r²SCAN+rVV10 gives R-3m Pt3Te4(0001) on Pm-3m Ni3Ge(100), fit 2 a work of separation (WoS) of 2.55 J/m^2, a minimum interfacial distance of 2.35 Å and a Φ(Pt3Te4) − Φ(Ni3Ge) of -0.266 eV.